DFT results

La₂Ni₄GeP₃ in P4mm, no. 99 | DFT-r2SCAN | volumetric mass density: 7.07 g cm⁻³ | ΔE vs. competing phases: 35 meV per atom | atomization energy per atom: 5.02 eV atom⁻¹ | density of states at the Fermi level: 0.46 per eV per atom
wolframite-type manganese(II) molybdate in P2/c, no. 13 | r²SCAN+U, by a search for non-collinear orders | net magnetic moment (non-collinear calculation): 0.00 μB per formula unit
Ho₃O₄I in Cmcm, no. 63 | DFT-HSE06 (remark: 4f levels left out) | calculated smallest direct band-gap energy Eg,dir: 5.59 eV
Sr₂AgAl₃ in Cm, no. 8 | DFT-r2SCAN | mean atomic volume: 25.3 Å3/atom
NdRh₃B₂ in P6/mmm, no. 191 | linear response in r²SCAN | r2SCAN e-ph coupling parameter λ (incl. SOC correction, if any): 0.71
Y₄Ga₂O in P2₁/m, no. 11, (0 1 0) surface plane | DFT-r2SCAN | vacuum work function: 2.41 eV
CaPdSn2 in Cmcm | DFT-r2SCAN | calculated energy band gap: 0.00 eV
Y₃Pd₂In₃ in P-62m, no. 189 | DFT-r2SCAN | formation energy: -0.82 eV atom⁻¹